DFT results

Task: estimate the a hydrogen-like model (on r2SCAN's band mass) result for O on N's site in InAl2N3 [Cmc21] (remark: a hydrogen-like estimate).
Answer: O donor level below the conduction band minimum (HSE06) 0.04 eV and deepest defect level from the nearest band edge (HSE06) 0.04 eV